NaPt3B (P6/mmm) by r2SCAN -> DOS within ~0.4 eV of E<sub>F</sub> 0.271 states/eV per atom
CoAuIn2 (Cmmm) by PBEsol -> DOS within ~0.4 eV of E<sub>F</sub> 0.683 states/eV per atom, spin polarisation in the vicinity of the Fermi level -38.66 %
Al<sub>5</sub>Ta (P6<sub>3</sub>22) by PBE -> DOS within ~0.4 eV of E<sub>F</sub> 0.472 states/eV per atom
Sn (P6<sub>3</sub>/mmc) by TPSS -> DOS within ~0.4 eV of E<sub>F</sub> 0.092 states/eV per atom
MoTe<sub>4</sub>Zr (P-6m2), Br substitutional on Te (next to 3 Mo), with 25% bromine by LDA (remark: doubtful) -> DOS within ~0.4 eV of E<sub>F</sub> 0.947 states/eV per atom
Nb2O3Se (P3m1), under -3% of biaxial strain in the (0001) plane (on the ordered crystal's own axes) by PBE+D3(BJ) (remark: doubtful) -> DOS within ~0.4 eV of E<sub>F</sub> 0.774 states/eV per atom
GaAlNAs (R3m) by PBEsol -> DOS within ~0.4 eV of E<sub>F</sub> 0.160 states/eV per atom
gray antimony (Sb), substitutional Sn impurity, 1/32 substitution by r2SCAN+rVV10 (remark: doubtful) -> DOS within ~0.4 eV of E<sub>F</sub> 0.156 states/eV per atom